[r²SCAN] MnNi4Al6 (Immm): density ρ = 5.32 g cm⁻³, energy relative to competing phases = 71 meV per atom, cohesive energy of the solid = 4.47 eV atom⁻¹, N(E_F) = 0.29 per eV per atom